Calculated properties

4H-SiC, Ni replacing Si (Ni_Si), 4H crystal, hexagonal (h) silicon lattice site, Q = -1, electron spin 3/2, roughly C3v defect geometry | PBEsol on HSE06 geometries | net spin on all the C atoms: 1.31 electrons | net spin on all the Ni atoms: 1.38 electrons | net spin on all the Si atoms: 0.31 electrons